First-principles data

PH3/α-Al2O3(0001) (clean surface), molecularly adsorbed at 0.73 per nm² by r2SCAN+rVV10 (remark: not checked against measurements) → adsorption energy (negative if bound) -0.96 eV
atomic F adsorbed on 4H-SiC(000-1), with one H on each top C atom, θ = 1.02 nm⁻² by HSE06-D3//r2SCAN+rVV10 (remark: not checked against measurements; a bond of the surface opens) → adsorption energy (negative if bound) -2.56 eV, adsorption energy (against half a free F2 molecule) -1.79 eV
HF adsorbate on a clean InAs(110) substrate, molecularly adsorbed at 0.64 per nm² by HSE06-D3//r2SCAN+rVV10 (remark: the same calculation in r2SCAN+rVV10 missed its lab check) → adsorption energy (negative if bound) -0.50 eV
SiI2 on Co/Si-terminated CoSi(100) by optB88-vdW//rev-vdW-DF2 (remark: the same calculation in rev-vdW-DF2 missed its lab check; some starts fell apart, so it may be short-lived) → adsorption energy (negative if bound) -3.42 eV, formation energy (against HI(g), SiH4(g) and H2(g)) -3.55 eV